Within r²SCAN+rVV10, monoclinic MnNbS5 (space group P21/m) is found to have a formation enthalpy of -0.89 eV/atom.

Within r²SCAN, hexagonal BaCu2 (space group P6/mmm) is found to have a formation enthalpy of 0.01 eV/atom.

Within r²SCAN, tetragonal Ba6MgGa (space group I4/mmm) is found to have a logarithmic derivative of the magnetic moment with respect to volume of 0.31 and a bulk modulus (K) of 12.2 GPa.

Within r²SCAN+U, orthorhombic GdCo2CmO6 (space group Pmc21) (remark: One compound that might be among its lowest competing phases, Co3Cm4O10 (structure by analogy, space group P2_1/c, with 68 atoms in its primitive cell), went uncalculated, so the energy above the hull may be too low) is found to have an energy above hull (E_hull) of 21 meV per atom.